Simulation summary

Crystal, Space group, Theory, Remark, Formation energy [eV/atom]
NiZn4Cu2, I4/mmm, PBEsol, -, -0.09
Pt₃S₂O₂Te₂, Cm, optPBE-vdW, -, -0.36
Cu₂ZnGeSe₂STe, P1, r²SCAN, -, -0.39
ZnPd₂Al₄, Cmmm, optB88-vdW, -, -0.51
Zn₃HgS₃Se, Pm, r²SCAN, -, -0.74
YTiZr, P3m1, HSE06, -, 0.31
MnFeNi, Imm2, SevenNet-0 (machine-learned potential), -, 0.06
W2HfMoS8, P3m1, rev-vdW-DF2, doubtful: it includes the strain energy of another functional's geometry, -1.06
MgHgZn2Se4, I-42m, AM05, doubtful: it includes the strain energy of another functional's geometry, -0.67
KRhS2, R-3m, PET-OMat-S (machine-learned potential), -, -0.49
K₂TeO₄, I4/mmm, HSE06, -, -1.43
WAlO4, C2/m, SCAN, doubtful: it includes the strain energy of another functional's geometry, -2.74
La₃CaAu, Pm3̄m, HSE06, doubtful: it includes the strain energy of another functional's geometry, -0.11
ZnCd₂Al₃Bi₃Te₃, Cm, rev-vdW-DF2, doubtful: it includes the strain energy of another functional's geometry, -0.16
HfNb3C4, Pm-3m, SCAN+rVV10, -, -0.78
HfNbAg, P4/nmm, r²SCAN, -, -0.07
LiFe₂Si, Fm3̄m, PBEsol, -, -0.21
NbP₄, C2/c, PET-MAD-S 1.6 (machine-learned potential), -, -0.44
Ru₂Si₃, I4/mmm, HSE06, -, -0.51
K₂H₆GeO₆, R3̄, LDA, doubtful: it includes the strain energy of another functional's geometry, -1.64
Au₃TaS₃Te, R3m, PBEsol, -, -0.33
Ca2ZnSSe2, Cmc21, MACE-MPA-0 (machine-learned potential), -, -1.50
In₄PAs₂Sb, P4̄m2, HSE06, -, -0.29
V4As2CN, P-3m1, r²SCAN, -, -0.75